Computed values

We ran r²SCAN on an AlZnY2(110) slab [#123] (7.5 Å film) and found that its work function is 3.67 eV.

When an Au2RbPSe4(010) slab [#23] (12.0 Å film) is calculated with HISS, the ionization potential is 6.15 eV.

When a Sn2Pd3Au2(001) slab [#12] (19.6 Å film) is calculated with r²SCAN, the mean distance to the nearest neighbour is 2.741 Å, the distance between the film's outermost nuclei is 18.13 Å and the shortest distance between two atoms is 2.697 Å.

When a (11-20)-oriented film of GaRhCaSr (about 11 Å thick (on the ordered crystal's own axes), with In for the outermost Ga) is calculated with HSE06, the work function is 3.14 eV.

We ran TM on GaZn2Ag [#160] and found that its density of states within about 0.2 eV of the Fermi level is 0.277 states/eV per atom and its mean Fermi velocity is 9.885 10⁵ m/s.

We ran HSE06 on a (001)-oriented film of PbBa4At4 (about 11 Å thick (on the ordered crystal's own axes)) and found that its theoretical band gap is 0.77 eV.

When the (101) surface of Hf3Ru2Pd [P4/mmm] (12.1 Å film) is calculated with GGA-PBEsol, the density of states within about 0.2 eV of the Fermi level is 0.677 states/eV per atom.

We ran r²SCAN on a neutral Sb vacancy (V_Sb) (4-fold site) in Mg4RbSb3 [#123] (32-atom cell) (remark: doubtful) and found that its net spin moment of the cell is 1 μB.

When substitutional Sn on the Si site (Sn_Si) (3-fold site) in CuLa2Si2 [#12] (1 in 12) is calculated with r²SCAN, the density of states within about 0.4 eV of the Fermi level is 0.580 states/eV per atom.

We ran r²SCAN on a CuHfSc2(110) slab [#123] (6.7 Å film) and found that its density of states within about 0.2 eV of the Fermi level is 1.266 states/eV per atom.

We ran PET-OMat-S (machine-learned potential) on ordered Al0.875In0.125P [#164] and found that its transverse speed of sound in a polycrystal is 2.977 km/s and its elastic Debye temperature is 388.4 K.

When a neutral Ni vacancy (V_Ni) in Al9Ni2Sr [#191] (24-atom cell) is calculated with PBEsol+DMFT, the largest lasting moment of a d shell in the paramagnet is 0.031 μB and the largest instantaneous moment of a d shell is 0.962 μB.